Calculated properties

compound; symmetry; case; theory; remark; result
ordered In1.5Ga0.5Se3; R3; -; PBE; -; E_f -0.44 eV atom⁻¹
GaP; R-3m; -; PBEsol; -; "a-axis length 3.829 Å; lattice parameter c 19.07 Å"
CrMnAlSb(001) surface; P2_1; t_film = 9.9 Å; PBE; -; "⟨dNN⟩ 2.594 Å; vertical distance between the film's topmost and bottommost nuclei 9.110 Å; smallest interatomic separation 2.555 Å"
Mo2N(11-20) surface; R-3m; t_film = 5.8 Å; PBE; -; surface energy per unit area 2.56 J/m²
ordered AlSe0.75S0.25; P3m1; Ge-for-Al substitution (Ge_Al) (site 4 of 4), 1 out of 16; r2SCAN+D3(BJ)-ATM; doubtful: it includes the strain energy of another functional's geometry; ΔE_sub 2.01 eV
GeSSe; P3m1; 2D form, 1 layer thick; PBE+D3(BJ); doubtful; CBM depth below vacuum 5.48 eV
CdPbSSe(11-20) surface; R3m; t_film = 8.1 Å; PET-OMAD-S (machine-learned potential); -; surface energy per unit area 0.36 J/m²
Mo2ReS5Se; Cm; -; PBE+D3(BJ); -; cell volume per atom 17.4 Å³/atom
ordered CdIn1.5Ga0.5O4; R-3m; -; MACE-MPA-0+D3(BJ) (machine-learned potential); -; B0 136 GPa
GaB3Sb3P; R3m; -; MACE-MPA-0 (machine-learned potential); -; cell volume per atom 18.7 Å³/atom
full-Heusler Co2ZrGa(110) surface; Fm-3m; t_film = 8.5 Å; r²SCAN; doubtful: it includes the strain energy of another functional's geometry; surface energy per unit area 2.04 J/m²
ordered HfGe0.5Si0.5O4; I-4; -; PBEsol; -; "calculated maximum gap around the Fermi energy 4.566 eV; calculated E_LUMO − E_HOMO 4.566 eV"
ZrNi4As2(001) surface; P4_2/mnm; t_film = 9.3 Å; PBEsol; -; DOS within ~0.2 eV of EF 0.818 states/eV per atom
AgCuAl(100) surface; I4mm; t_film = 11.0 Å; EAM (force field); -; surface energy per unit area 1.28 J/m²
ordered Sn0.875Si0.125; I-42m; -; PBE; doubtful: the cell and its end members may not have kept one structure; mixing enthalpy (reference states: Sn and Si, both in space group I41/amd) 49.87 meV atom⁻¹
LiMg2Pt; R-3m; neutral Mg on the Pt site (Mg_Pt), biaxially strained by +2% in the (111) plane, supercell of 32 atoms, pure-element chemical potentials; PBE; -; defect formation energy 2.70 eV